DFT results

[TASK] an O vacancy near the interface of SiO2 on Si(001) (model 2), 5.2 Å into the amorphous SiO2 from interface 1 (remark: one site in one model; a metastable level in HSE06; the same calculation in HSE06 missed its lab check): trap energy E_T − E_V for the +2/+1 transition, referenced to the Si valence band = 0.07 eV